DFT results

With PBE, we obtain for Sc3GaO6 [R3] (remark: doubtful: it includes the strain energy of another functional's geometry) an energy of mixing from Sc2O3 and Ga2O3 in the R-3c structure of 21.43 meV/atom.